DFT results

Task: estimate the LC-ωPBE-D3(BJ)/SMD//B3LYP-D4 with no outer waters result for the aqueous conversion of [Zn(C3H5NO2S)(H2O)2] (distorted trigonal bipyramidal, singlet, ligand bound by 1 amine N, 1 carboxyl O and 1 thiol S) to [Zn(C3H5NO2S)(H2O)4] (octahedral, singlet, ligand bound by 1 amine N and 1 thiol S) (balanced by liquid water; ligand, in any protonation state: L-cysteinate) (remark: not checked against measurements).
Answer: standard free energy change ΔG° at 25 °C 21.7 kJ mol⁻¹

Q: What does RPBE//rev-vdW-DF2 give for Rh(CH3)(CO)2* → Rh(CO)2* + CH3* on Al/Rh-terminated RhAl(110)?
A: The activation energy (E_a) relative to the adsorbed reactant state is 0.65 eV.

Task: estimate the HSE06 on r2SCAN geometries result for an O atom (bonded to 4 Zn; 3.87 Å from the defect) at interstitial H (charge +1; as a hydroxyl; nearest metals Zn at 2.4 Å, Zn at 2.4 Å, Zn at 2.4 Å, Zn at 2.5 Å and Zn at 2.5 Å) in amorphous oxide of In and Zn in the atomic ratio 1:5 (remark: such values missed their lab check; a learned potential made the glass).
Answer: ¹⁷O C_Q 2.74 MHz

Task: estimate the a mean-field microkinetic model on rev-vdW-DF2 (worse than guessing on published processes) result for thermal atomic layer deposition of Ir on Ir(111) from IrH(PF3)4 and O3, with IrH(PF3)4 dosed first (doses: 10 Pa for 2 s then 100 Pa for 10 s, with 5 s purges) (remark: this model missed its lab check; saturation is unsure, as dense layers rebuild the surface; etching; that may be false, as this functional puts deposition too far uphill; etching may be this functional's error).
Answer: net number of Ir atoms deposited per unit area per cycle at 400 °C -0.20 atoms/nm²

Task: estimate the harmonic transition-state theory on optB88-vdW//rev-vdW-DF2 result for CO dissociation (CO* → C* + O*) on Mo(110) with atomic carbon preadsorbed at 8.9 nm⁻² (cell cross-section 1.12 nm^2) (remark: the same calculation in rev-vdW-DF2 missed its lab check on clean surfaces' barriers; the layer has a lower arrangement that the search missed; the surface itself rearranges; the layer rearranges into a higher form than its reference, and a lower one may exist; may include a further rebuilding of the surface; any barrier to entering the layer is left out).
Answer: log10 γ (reaction probability per gas-phase collision with the surface, no blocking by the layer, 300 °C) 0.0

Q: What does HSE06 give for the F-for-O substitution in amorphous In-Zn oxide with 1 In to every 3 Zn (where the host O atom was bonded to In at 2.08, 2.11 and 2.35 Å and to Zn at 2.15 Å) (remark: a learned potential made the glass; not checked against measurements; one site in one model)?
A: The ΔE_rxn of O vacancy filling (½F2 reference, charge 0 → +1, E_F = E_C, negative when favored) is -3.98 eV and the ΔE_rxn of O vacancy filling (½F2 reference, charge +2 → +1, E_F = E_C, negative when favored) is -3.48 eV.

Q: What does r2SCAN+rVV10 give for the removal of one surface atom as WO3(g) on W(110) + 21.2 O/nm² (adsorbed on the bare surface) (0.85 nm^2 surface supercell) (remark: not checked against measurements; a rebuilt layer, which a real surface needn't reach; an upper bound; this coverage is unstable against its neighbours, or a lower structure was missed)?
A: The E_rem, lowest value among the sites found, any ligands sourced from the surface is 5.93 eV.

Q: What does rev-vdW-DF2 give for the reaction SiIN(CH3)2* → N(CH3)2* + SiI* on Si-terminated C54-TiSi2(111)?
A: The N-Si bond length in the transition state (breaking bond) is 2.15 Å, the abs(ν_imag) at the TS, rigid slab is 24 cm-1, the net QTAIM charge on the adsorbate in the transition state is -0.78 e and the ZPVE correction to the forward barrier height is -0.02 eV.